{"formula": "CaGeSi", "sg": "Imma, orthorhombic", "xc": "PET-OMAD-S (machine-learned potential)", "softest optical mode frequency at q = 0 (negative if unstable) [1/cm]": 73.30}